DFT results

We ran RPBE on orthorhombic NbZrSi4 [#22] (at 2.5 GPa) and found that its density of states within about 0.2 eV of the Fermi level is 0.223 states/eV per atom.
Measurements on FeSe (P4/nmm) find a formation enthalpy of -0.39 eV/atom (298 K). We ran PET-OMat-S (machine-learned potential) on FeSe [P4/nmm] (remark: doubtful: it includes the strain energy of another functional's geometry) and found that its energy of formation is -0.27 eV per atom.